First-principles data

* uncovered (0001) face of cobalt, surface Co atom (bonded to 9 Co, and to C and O of the adsorbate; level with the adsorbate-free surface's top heavy atom; one of 3 alike) beside intact adsorbed Mo(CO)6, adsorption density 1.19 nm⁻²: r2SCAN ΔSCF on r2SCAN+rVV10 geometries (remark: its lab check passed, but had no case like this; its calibration, in a metal, may not carry over; at best metastable, as a reacted form is lower; about the mean of a spin-split line) cobalt 2p3/2 electron binding energy below the Fermi level after calibration against a single experimental peak 778.38 eV